Calculated properties

The Au–In complex (Au(Si)–In(Si)) in Si was studied in HSE06, where its E_b (positive = bound) for Au(Si)⁺¹ + In(Si)⁰ → (Au(Si)–In(Si))⁺¹ equals 1.46 eV, its E_b (positive = bound) for Au(Si)⁺¹ + In(Si)⁻¹ → (Au(Si)–In(Si))⁰ equals 1.38 eV, its E_b (positive = bound) for Au(Si)⁰ + In(Si)⁻¹ → (Au(Si)–In(Si))⁻¹ equals 0.91 eV and its E_b (positive = bound) for Au(Si)⁻¹ + In(Si)⁻¹ → (Au(Si)–In(Si))⁻² equals 0.52 eV.

Within r2SCAN, the (011) surface of Ba3B2N4 (space group P212121) (ending in Ba over N, from the bulk band edges) is found to have an electron affinity (EA) of -0.49 eV.

Ni on Cu's site in BiCuS2 (space group Pnma) (in the growth that favours it most) was studied in r2SCAN+rVV10 with HSE06 band edges, where its energy of defect formation with the Fermi level at the gap centre equals 0.66 eV.

S on N's site in Ca(SCN)2 (space group C2/c) was studied in r2SCAN with HSE06 band edges, where its transition level ε(+1/0) measured from the VBM equals 2.25 eV, its transition level ε(+1/0) measured down from the CBM equals 2.34 eV, its transition level ε(0/−1) measured from the VBM equals 2.47 eV, its transition level ε(0/−1) measured down from the CBM equals 2.12 eV, its transition level ε(−1/−2) measured from the VBM equals 3.20 eV and its transition level ε(−1/−2) measured down from the CBM equals 1.39 eV.

An I monovacancy in TaI₂Cl₃ (space group P1̄) (site 2i at 0.5 0.61 0.35, in equilibrium with the phases into which the crystal would decompose) was studied in r2SCAN+rVV10 with HSE06 band edges (remark: further charges may be stable), where its energy of defect formation with the Fermi level at the gap centre equals 0.83 eV.

Within r2SCAN+rVV10 with HSE06 band edges, an O monovacancy in In₂MoO₄(TeO₃)₂ (space group P2₁/c) (site 4e at 0.39 0.58 1.0) (remark: further charges may be stable) is found to have a no. of unpaired e⁻ (charge +2) of 0.00 and a no. of unpaired e⁻ (charge +1) of 1.

Within r2SCAN+rVV10, TaSeS (space group P3̄m1) is found to have a saturation magnetic polarisation J_s of 0.14 T and a degree of spin polarisation at the Fermi energy of -42 %.

A (101̄2) slab of Cu₃PO₄ (space group P3̄m1) (outermost layer 2 O (out of Cu₂O₂), subsurface Cu, P, a half-occupied layer of O, 2 Cu (out of Cu₂O₂) and O) was studied in r2SCAN, where its γ_surf equals 0.40 J m⁻².

Li on Sr's site in Sr3Te2S (space group I4/mmm) (site 2a at 0 0 0, in the growth that favours it most) was studied in r2SCAN+rVV10 with HSE06 band edges (remark: further charges may be stable), where its defect formation energy at the valence band maximum (q = +1) equals 1.96 eV, its defect formation energy at the valence band maximum (q = 0) equals 1.25 eV and its defect formation energy at the valence band maximum (q = -1) equals 1.47 eV.

Within r2SCAN+U, a (101̄0) slab of BaZnMnF₆ (barium zinc manganese fluoride) (space group P312) (outermost layer a half-occupied layer of BaF₂, subsurface Mn, from the bulk band edges) is found to have an IP of 5.76 eV.

A Sc monovacancy in ScSiSe₃ (space group R3̄) was studied in r2SCAN+rVV10 with HSE06 band edges, where its transition level ε(−2/−3) measured from the VBM equals 1.13 eV and its transition level ε(−2/−3) measured down from the CBM equals 0.90 eV.

H at an interstitial site in rhombohedral InSe (in the growth that favours it most) was studied in r2SCAN+rVV10 with HSE06 band edges, where its energy of defect formation with the Fermi level at the gap centre equals 1.79 eV.

ZrP₂S₆ (space group R3) was studied in HSE06, where its calculated monolayer bandgap E_g equals 2.93 eV.

Within r2SCAN+rVV10, GaCrSe₃ (gallium chromium selenide) (space group P2₁/m) is found to have a vertical distance between the top and bottom atoms of a layer of 7.19 Å, a relaxation strain of the exfoliated layer of 0.0 %, a d_interlayer (bulk) of 10.00 Å and a shortest interlayer contact of 3.80 Å.

An isolated Au impurity in post-perovskite CaIrO₃ was studied in r2SCAN (remark: it replaces Ir), where its E_sol at the solubility limit equals 2.83 eV, its ΔV equals 3.8 Å³ per solute atom and its impurity magnetic moment equals 0.4 Bohr magnetons.

Within DD-RSH-CAM, Nd-site Zr in Na₃NdSc₂Te₆ (sodium neodymium scandium telluride) (space group C2/m) (remark: 4f levels left out) is found to have a transition level ε(+1/0) measured from the VBM of 1.19 eV, a transition level ε(+1/0) measured down from the CBM of 0.63 eV, a transition level ε(0/−1) measured from the VBM of 1.77 eV and a transition level ε(0/−1) measured down from the CBM of 0.05 eV.

Ba-site Y in Ba₂Sn intermetallic (space group Pnma) (site 4c at 0.15 0.25 0.58) was studied in HSE06 (remark: further charges may be stable), where its transition level ε(+1/0) measured from the VBM equals 0.36 eV and its transition level ε(+1/0) measured down from the CBM equals 0.00 eV.

Within HSE06, a (110) slab of BaSi₆N₈ (space group Imm2) (outermost layer a half-occupied layer of Ba, subsurface N, from the bulk band edges) is found to have an IP of 4.64 eV.

The Ti–vacancy complex (Ti(Hf)–V(Hf)) in monoclinic HfO₂ (space group P2₁/c) was studied in PBE0 (remark: the host may rearrange around Ti_Hf–v_Hf(-1); Ti_Hf–v_Hf can rearrange into a lower defect; the host may rearrange around v_Hf(-1)), where its E_b (positive = bound) for Ti(Hf)⁰ + V(Hf)⁻¹ → (Ti(Hf)–V(Hf))⁻¹ equals 0.49 eV.

Mg on the Hg site in ordered Mg₀.₅Hg₀.₅Te (space group I4̄2d) (in the growth that favours it most) was studied in r2SCAN+rVV10 with HSE06 band edges, where its defect formation energy at the valence band maximum (q = +2) equals 0.84 eV and its defect formation energy at the valence band maximum (q = 0) equals -0.03 eV.

Within r2SCAN with HSE06 band edges, Zn-site vanadium in Ca₃Cu₂Zn₂As₄ (calcium copper zinc arsenide) (space group P3̄m1) is found to have a FWHM at 300 K of the luminescence from hole capture by a centre of charge -1 of 0.25 eV.

Within r2SCAN+rVV10 with HSE06 band edges, As-site Mg in monoclinic As₂Se₃ (site 4e at 0.37 0.2 0.76, in the growth that favours it most) (remark: further charges may be stable) is found to have a defect formation energy at the valence band maximum (q = +1) of 1.03 eV and a defect formation energy at the valence band maximum (q = -1) of 2.08 eV.

SrAs2O4 (space group C2/m) was studied in r2SCAN+rVV10, where its layer exfoliation energy equals 14.0 meV/Å^2, its E_exf equals 27 meV per atom, its exfoliation energy from a more stable stacking equals 14.5 meV/Å^2 and its monolayer ionization energy equals 6.05 eV.

Mg on Ga's site in CuPt-ordered Ga2AsP (space group R3m) (site 3a at 0 0 0.5) was studied in r2SCAN with HSE06 band edges, where its transition level ε(0/−1) measured from the VBM equals 0.04 eV and its transition level ε(0/−1) measured down from the CBM equals 1.81 eV.

HfVTe₄ (hafnium vanadium telluride) (space group P2/m) was studied in r2SCAN+rVV10, where its vertical distance between the top and bottom atoms of a layer equals 3.57 Å, its d_interlayer (bulk) equals 6.64 Å and its shortest interlayer contact equals 3.87 Å.

Within r2SCAN with HSE06 band edges, Ga-site Mg in Cu₂Ga₂TeS₃ (space group C2) is found to have a transition level ε(0/−1) measured from the VBM of 0.05 eV and a transition level ε(0/−1) measured down from the CBM of 1.72 eV.

A (201̄) slab of CrV₂S₄ (chromium vanadium sulfide) (space group C2/m) (outermost layer S, subsurface VS) was studied in r2SCAN, where its on-site magnetic moment μ of the outermost V atoms equals 1.65 Bohr magnetons and its on-site magnetic moment μ of the outermost Cr atoms equals 2.69 Bohr magnetons.

Within HSE06, a (110) slab of Ag₂PdIrF₈ (silver palladium iridium fluoride) (space group P1̄) (outermost layer F, subsurface F, F and AgF, from the bulk band edges) is found to have an IP of 7.80 eV.

Within r2SCAN, the (103) surface of NbO2 (space group I41/amd) (ending in NbO over O) is found to have a vacuum work function of 2.79 eV.

Within r2SCAN, Ni₂FeO₄ (nickel iron oxide) (space group Fd3̄m) is found to have a Ni magnetic moment of -1.17 Bohr magnetons, a Fe magnetic moment of 3.55 Bohr magnetons and an O magnetic moment of 0.10 Bohr magnetons.

A Ba monovacancy in BaSr₂O₃ (barium strontium oxide) (space group P3̄m1) (in the growth that favours it most) was studied in r2SCAN with HSE06 band edges (remark: further charges may be stable), where its energy of defect formation with the Fermi level at the gap centre equals 0.13 eV.

Within r2SCAN, a (100) slab of CsHSO₄ (space group P2₁/c) (outermost layer O, subsurface H) is found to have a displacement of surface oxygen atoms away from the middle of the slab of 0.01 Å.